Computed values

Q: What does r²SCAN give for cubic ordered RbCl0.25Br0.75 [Pm-3m]?
A: The calculated electronic band gap is 5.01 eV.

Q: What does r²SCAN give for monoclinic LaMg2As2 [C2/m]?
A: The calculated electronic band gap is 0.00 eV.

Task: estimate the r2SCAN+rVV10 result for In3Cr2NiO6 [C2/m] (remark: not the ground state).
Answer: calculated electronic band gap 0.00 eV

Q: What does HSE give for orthorhombic TaNbV [Imma]?
A: The calculated electronic band gap is 0.00 eV.

Task: estimate the HSE result for rhombohedral BaCa2Ta2O8 [R3m].
Answer: calculated electronic band gap 5.61 eV

Q: What does HISS give for InScAl2Sb4 [I-4] (on the lattice of InGaAl2Sb4)?
A: The calculated electronic band gap is 1.70 eV.

Q: What does PBEsol+DMFT give for BaCoIn3 [Pm-3m]?
A: The calculated electronic band gap is 0.00 eV.

Task: estimate the HSEsol result for RbIBr2 [R-3m].
Answer: calculated electronic band gap 2.79 eV

Task: estimate the HSE result for cubic LaZnCu4 [F-43m].
Answer: calculated electronic band gap 0.00 eV

Q: What does HSE give for trigonal Ga2Al2N3P [P3m1]?
A: The calculated electronic band gap is 0.00 eV.

Task: estimate the GW (G0W0@LDA) result for tetragonal Rb2AsF5 [I4mm].
Answer: calculated electronic band gap 8.18 eV

Q: What does sX-LDA give for cubic In3BN4 [P-43m]?
A: The calculated electronic band gap is 0.32 eV.

Task: estimate the HSE result for tetragonal NaScO2 [I-42d].
Answer: calculated electronic band gap 5.42 eV

Task: estimate the HSE12s result for GeNb3C3Sn [Pmm2] (+0.5% biaxial strain in the (001) plane).
Answer: calculated electronic band gap 0.00 eV

Task: estimate the GGA-PBEsol result for trigonal AgIn2GaF6 [P-3m1].
Answer: calculated electronic band gap 2.62 eV

Task: estimate the GGA-PBEsol result for orthorhombic disilver trioxide [Fdd2] (-2% biaxial strain parallel to (100)).
Answer: calculated electronic band gap 0.45 eV

Task: estimate the GLLB-SC result for wurtzite magnesium selenide.
Answer: calculated electronic band gap 5.02 eV
As measured, MgSe (zinc blende, F-43m) has a band gap of 4.05 eV (300 K).

Task: estimate the LDA result for Ba4SeTe3 [Pmmm] (at 1.5 GPa).
Answer: calculated electronic band gap 1.23 eV

Q: What does SCAN0 give for YSc2InN4 [Pmm2] (+1% biaxial strain in the (010) plane)?
A: The calculated electronic band gap is 2.79 eV.

Task: estimate the HISS result for trigonal Sn2Ge7Si3 [P3m1].
Answer: calculated electronic band gap 0.24 eV

Q: What does TPSSh give for wurtzite aluminum nitride [P63mc] (-1.2% biaxial strain parallel to (10-10))?
A: The calculated electronic band gap is 5.16 eV.
Measurements on unstrained AlN (wurtzite, P63mc) find a band gap of 6.2 eV (300 K, direct).

Q: What does r2SCAN+D3(BJ) give for rhombohedral Ga2Al5As2Sb5 [R3m] (+2.4% axial strain in the [0001] direction)?
A: The calculated electronic band gap is 0.64 eV.

Q: What does HSE give for rhombohedral MgSc2HfO6 [R-3]?
A: The calculated electronic band gap is 6.49 eV.

Task: estimate the HISS result for MgBeZn2Te4 [R3m].
Answer: calculated electronic band gap 3.03 eV